Computed values

Formula, Space group, Case, Method, Remark, Result
tungsten diarsenide, C2/m, uniaxially strained by +3% along [010], GGA-PBEsol, -, density of states within about 0.2 eV of the Fermi energy 0.412 states/eV per atom; elastic strain energy 8.943 meV/atom; axial stress under uniaxial loading (tensile positive) 5.356 GPa
Ba2Ag5LaSe5S, Cm, +0.5% biaxial strain parallel to (010), r2SCAN meta-GGA, -, volume per atom 26.3 A^3/atom
ZrPd3, Pm-3m, using the TiPd3 cell parameters, HSE06 hybrid DFT, without LO-TO splitting, top zone-centre optical mode 241 cm-1
BaCu2O2, I4_1/amd, "+4.5% shear, axes [001] and [100]", rigid-ion Morse (force field), -, elastic strain energy 1.527 meV/atom; shear stress component 0.680 GPa